With ωB97M-V//ωB97X-D3(BJ), we obtain for the formation of GeH3SiH3 from SiH4 and GeH2 via gas-phase insertion (remark: this method missed its lab check on activation energies) a ΔH‡(298 K) relative to separated reactants on the singlet surface of -10.6 kJ mol⁻¹.